First-principles data

monoclinic ZrO$_{2}$, Mo$_\text{Zr}$, charge -1, spin 3/2, about C1 symmetry, nucleus: O with 3 Zr at 2.09 to 2.16 Å, 2.73 Å from the atom with the most spin by r²SCAN on HSE06 geometries → ¹⁷O NQCC 1.50 MHz, Voronoi atomic spin population ρ 0.047 electrons
A-type La$_{2}$O$_{3}$, nearest-neighbor Si$_\text{La}$–Ge$_\text{La}$ pair, charge +1, spin 1/2, about C1 symmetry, nucleus: O with 1 Ge at 1.87 Å and 5 La at 2.76 to 3.01 Å, 1.87 Å from the atom with the most spin by r²SCAN on HSE06 geometries (remark: this charge is never the stable one) → ¹⁷O NQCC -4.55 MHz, Voronoi atomic spin population ρ 0.136 electrons
HfZrO$_{4}$ in Pc, nearest-neighbor Sc$_\text{Hf}$–La$_\text{Zr}$ pair, polar orthorhombic phase, Hf and Zr in alternate (001) planes, charge -1, spin 1/2, about C1 symmetry, nucleus: O with 2 Zr at 2.04 to 2.17 Å and 1 Hf at 2.14 Å, 4.64 Å from the atom with the most spin by r²SCAN on HSE06 geometries (remark: this charge is never the stable one) → ¹⁷O NQCC 1.11 MHz, Voronoi atomic spin population ρ 0.023 electrons
ferroelectric orthorhombic HfO$_{2}$, nearest-neighbor C$_\text{O}$–C$_\text{O}$ pair, charge -1, spin 1/2, on the O site with 4 Hf at a mean 2.18 Å and the O site with 4 Hf at a mean 2.18 Å, about C1 symmetry, nucleus: O with 4 Hf at 2.12 to 2.22 Å, 2.83 Å from the atom with the most spin by r²SCAN on HSE06 geometries (remark: the electron may be partly the host's own) → ¹⁷O NQCC -1.43 MHz, Voronoi atomic spin population ρ 0.011 electrons
zircon-type ZrSiO$_{4}$, nearest-neighbor H$_\text{i}$–F$_\text{O}$ pair, charge +1, spin 1/2, about C1 symmetry, nucleus: O with 1 Si at 1.61 Å and 2 Zr at 2.20 to 2.23 Å, 2.2 Å from the atom with the most spin by r²SCAN on HSE06 geometries (remark: this charge is never the stable one; the sign means little, as η is near 1) → ¹⁷O NQCC 2.52 MHz
hafnon (HfSiO$_{4}$), Sn$_\text{Hf}$, charge +1, spin 1/2, about C1 symmetry, nucleus: O with 1 Si at 1.66 Å and 1 Hf at 2.12 Å, with the most spin by r²SCAN on HSE06 geometries → ¹⁷O NQCC -7.88 MHz, Voronoi atomic spin population ρ 0.498 electrons
tetragonal SrTiO$_{3}$ in I4/mcm, Rh$_\text{Ti}$, charge +1, spin 1, about C1 symmetry, nucleus: O with 1 Ti at 1.92 Å, 1 Rh at 1.99 Å and 2 Sr at 2.71 Å, 1.99 Å from the atom with the most spin by r²SCAN on HSE06 geometries (remark: some of the distortion may be the host's own) → ¹⁷O NQCC -5.21 MHz, Voronoi atomic spin population ρ 0.024 electrons
alpha-quartz SiO$_{2}$ in P3$_{2}$21, nearest-neighbor Hf$_\text{Si}$–F$_\text{O}$ pair, charge 0, spin 1/2, about C1 symmetry, nucleus: O with 2 Si at 1.62 Å, 1.62 Å from the atom with the most spin, the higher in isotropic coupling's size of 2 such by r²SCAN on HSE06 geometries (remark: this charge is never the stable one) → ¹⁷O NQCC -4.56 MHz, Voronoi atomic spin population ρ 0.107 electrons
θ-Al2O3 in C2/m, F on O's site next to Ga on Al's site, charge 0, spin 1/2, on the Al site with 4 O at a mean 1.77 Å and the O site with 3 Al at a mean 1.83 Å, about Cs symmetry, nucleus: O with 3 Al at 1.77 to 1.88 Å, 3.46 Å from the atom with the most spin, mean of 2 alike by r²SCAN on HSE06 geometries (remark: this charge is never the stable one) → ¹⁷O NQCC 3.19 MHz, Voronoi atomic spin population ρ 0.008 electrons
alpha-quartz GeO$_{2}$, nearest-neighbor Y$_\text{Ge}$–Si$_\text{Ge}$ pair, charge 0, spin 1/2, about C1 symmetry, nucleus: O with 1 Ge at 1.70 Å and 1 Y at 2.08 Å, 2.87 Å from the atom with the most spin by r²SCAN on HSE06 geometries (remark: a lower, rearranged state exists) → ¹⁷O NQCC -5.40 MHz, Voronoi atomic spin population ρ 0.085 electrons